compound; space group; functional; result; expt.
Zr2BaNaO6; No. 123; SevenNet-0 (machine-learned potential); min. optical phonon freq. at Γ (imag. as negative) -62.67 cm^-1; -
BiCsS2; No. 160; vdW-DF2; min. optical phonon freq. at Γ (imag. as negative) 28.15 cm^-1; -
magnesium metasilicate; No. 155; PET-OMat-S (machine-learned potential); "min. optical phonon freq. at Γ (imag. as negative) 218.3 cm^-1; orientation-averaged phonon thermal conductivity at 300 K 14.07 W m⁻¹ K⁻¹; κph(300 K) perpendicular to the c axis 12.34 W m⁻¹ K⁻¹; lattice thermal conductivity in the c direction at 300 K 17.54 W m⁻¹ K⁻¹; average lattice thermal conductivity of the isotopically pure crystal at 300 K 14.22 W m⁻¹ K⁻¹"; MgSiO3 (enstatite, Pbca): thermal conductivity = 4.5 W/(m K) (298 K, average of literature measurements, mostly 20-35 C), thermal conductivity = 4.34 W/(m K) (293 K)
Al6RhBa; No. 123; PET-OMAD-S (machine-learned potential); min. optical phonon freq. at Γ (imag. as negative) 84.37 cm^-1; -